Computed values

## At2 Cd1 in C2/m
DD-PBE0 results
calculated maximum gap around the Fermi energy: 2.118 eV
calculated gap between the highest occupied and lowest unoccupied levels: 2.118 eV